Calculated properties

Crystal  Space group  System  Method  Remark  Result
HfSi2  #63  hop of a host Si atom into an adjacent Si vacancy, 3.41 Å jump with fractional vector -0.5, 0.2, 0, from the 4c Si site whose nearest neighbor is Si at 2.58 Å to the 4c Si site whose nearest neighbor is Si at 2.39 Å  PBEsol  not checked against measurements  migration barrier 1.74 eV; reverse migration barrier 1.14 eV
Ag  #225  exchange of a solute Mg atom with a neighboring Ag vacancy, 2.9 Å jump with fractional vector 0, 0.5, 0.5  RPBE  not checked against measurements  migration barrier 0.39 eV
Al  #225  exchange of a solute V atom with a neighboring Al vacancy, 2.83 Å jump with fractional vector 0, 0.5, 0.5  RPBE  not checked against measurements; sensitive to the k-points; not relaxed in its magnetic state  migration barrier 1.34 eV
Ni5Al3  Cmmm  jump of one host Al atom into a neighboring Al vacancy, 3.31 Å jump with fractional vector 0.5, 0.06, 0, from the 4j Al site to an equivalent one, with the a axis shorter than b  r²SCAN  not checked against measurements  migration barrier 2.79 eV
Cu2Al3  #164  hop of a host Cu atom into an adjacent Cu vacancy, 4.1 Å jump with fractional vector 1, 1, 0  RPBE  not checked against measurements; the jump passes through an intermediate minimum  migration barrier 1.55 eV
ZrSi2  Cmcm  jump of one host Si atom into a neighboring Si vacancy, 3.47 Å jump with fractional vector 0, 0.2, -0.5, from the 4c Si site whose nearest neighbor is Si at 2.39 Å to the 4c Si site whose nearest neighbor is Si at 2.60 Å  RPBE  not checked against measurements  migration barrier 1.16 eV; reverse migration barrier 1.56 eV
Ru2Si  #62  hop of a host Ru atom into an adjacent Ru vacancy, 2.75 Å jump with fractional vector -0.35, 0, 0.28, from the 4c Ru site whose nearest neighbor is Si at 2.45 Å to the 4c Ru site whose nearest neighbor is Si at 2.44 Å  RPBE  not checked against measurements; may depend on the cell's size  migration barrier 1.58 eV; reverse migration barrier 1.40 eV
Au  #225  exchange of a solute Ir atom with a neighboring Au vacancy, 2.92 Å jump with fractional vector 0, 0.5, 0.5  PBEsol  not checked against measurements; may depend on the cell's size  migration barrier 1.56 eV